DFT results

Formula & Case & Theory & Remark & Result \\
\hline
hydroxylated bixbyite In2O3(111), with 3.4 bridging OH per nm² & reaction O-H* + SiCl4 → O-SiCl3* + HCl (first ligand exchange), 1.78 nm² cell & r2SCAN+rVV10 & - & d(Si–O) of the new bond in the product 1.58 Å \\
amorphous Si3N4 substrate covered with NH2 at 4.3 per nm² and NH at 4.3 per nm² & etch step (*N)3Si(OH) + H2O(g) → (*N)2Si(OH)2 + *NH (H2O breaking the Si-N back bond), at the Si that starts bonded to O at 1.65, N at 1.73, N at 1.78 and N at 1.79 Å, whose 1.79 Å bond breaks, 1.16 nm² cell & r2SCAN+rVV10 & its edge-sharing tetrahedra may be unusually reactive; one patch of a glass that a learned potential made; one site of one small amorphous model; the surface is metastable, as it has a lower form & d(Si–O) of the new bond in the product 1.65 Å; d(N–H) of the new bond in the product 1.01 Å \\
(0001)-oriented 4H-SiC in which every outermost silicon atom carries one hydrogen atom & etch step (*C)2Si(OH)2 + H2O(g) → (*C)Si(OH)3 + *CH (H2O breaking the Si-C back bond; once the site has reacted with 1 H2O), 0.98 nm² cell & r2SCAN+rVV10 & on the hexagonally stacked one of this polytype's two terraces & d(Si–O) of the new bond in the product 1.63 Å; d(C–H) of the new bond in the product 1.08 Å \\